Simulation summary

r2SCAN+D3(BJ) run on ordered HfS0.75Se0.75Te0.5 (space group P1), neutral vacant sulfur site (Va_{S}) (site 3 of 3), 24-atom simulation cell finished: mean outward relaxation of the nearest neighbours around the defect = 0.041 Å, largest displacement of a host atom = 0.077 Å
r²SCAN run on As2Ti6Zn (space group P-62m), (10-10)-oriented surface, 5.9 Å thick film finished: density of states N(E) averaged over approximately EF ± 0.2 eV = 1.849 states/eV per atom
GGA-PBEsol run on Cr2Rh5, film with its surfaces parallel to the (001) planes, ~10 Å slab cut parallel to {11-23} of the hexagonal parent structure, with Au occupying the outermost Rh sites (remark: doubtful) finished: mean NN distance = 2.532 Å, separation of the outermost nuclei along the surface normal = 9.802 Å, distance from a substituted site to the nearest host atom in the film = 2.649 Å
PET-MAD-S 1.6 (machine-learned potential) run on La2Pt6Zn (space group P-3m1) finished: c44 = 29.85 GPa, Poisson's ratio νH in the Hill approximation = 0.360, polycrystalline longitudinal sound velocity = 3.467 km s⁻¹, polycrystalline transverse sound velocity = 1.620 km s⁻¹, Debye temperature (elastic) = 202.9 K